formula  method  remark  migration barrier of the Ti interstitial or interstitialcy (along [310]) [eV]  migration barrier of the Ti interstitial or interstitialcy (along [-130]) [eV]
Ti diffusion along the Σ5 (001) twist GB in fcc Rh  r²SCAN  this method missed its lab check; may depend on the cell's width  0.75  0.75